| Formula | Case | Functional | Remark | E_seg at the most stable segregation site, relative to a substitutional site in bulk Al3Sc (negative if bound) [eV] |
|---|---|---|---|---|
| Ti on an Al site at the Σ3 (112)[1-10] symmetric tilt grain boundary of L1_2-ordered Al3Sc | one solute atom per 1.64 nm² | RPBE | not checked against measurements | -1.10 |